Calculated properties

Pb4SSe2Te (No. 11) / GFN1-xTB (tight binding) / bulk modulus: 98 GPa